Q: What does HSE06 give for CdZn₂S₃ [Cc]?
A: The average distance between S and its 4 nearest neighbours is 2.417 Å.

Task: estimate the r²SCAN result for CdHg₂TeSSe [P2₁].
Answer: average distance between S and its 4 nearest neighbours 2.574 Å and average distance between Te and its 4 nearest neighbours 2.830 Å

Task: estimate the r²SCAN result for Cu2HgIn2Se3S2 [Cm].
Answer: average distance between S and its 4 nearest neighbours 2.403 Å and average distance between Se and its 4 nearest neighbours 2.583 Å

Task: estimate the r²SCAN result for Mg₂HgZnTe₃S [Cm].
Answer: average distance between S and its 4 nearest neighbours 2.499 Å and average distance between Te and its 4 nearest neighbours 2.765 Å

Task: estimate the PBEsol result for Cd₆Te₅S [I222].
Answer: average distance between S and its 4 nearest neighbours 2.587 Å

Q: What does r²SCAN give for Mg2Cd2Zn2SeS5 [P1]?
A: The average distance between S and its 4 nearest neighbours is 2.451 Å.